| compound | case | method | remark | result |
|---|---|---|---|---|
| amorphous indium zinc oxide with an atomic In:Zn ratio of 5:1 | O atom (bonded to 4 In; 2.10 Å from the defect) at an O vacancy (charge +2; the missing O was bonded to 4 In; nearest metals In at 2.3 Å, In at 2.7 Å, In at 2.7 Å, In at 2.8 Å and In at 3.4 Å) | r2SCAN | such values missed their lab check; a learned potential made the glass | ¹⁷O quadrupolar coupling constant C_Q 2.54 MHz; quadrupolar asymmetry 0.50 |
| clean MgO(100) surface | ordered monolayer of the sulfonic acid C10H5F17O3S (R-SO3H → RSO3* + H*, R = 1H,1H,2H,2H-perfluorodecyl, H* on a surface anion) | r2SCAN+rVV10 on rev-vdW-DF2 geometries | not checked against measurements; a small difference, which magnifies errors | differential reaction energy per molecule from 2.84 to 3.25 molecules/nm² (negative = favorable) -3.5 eV; differential reaction energy per molecule from 3.25 to 3.79 molecules/nm² (negative = favorable) -4.0 eV |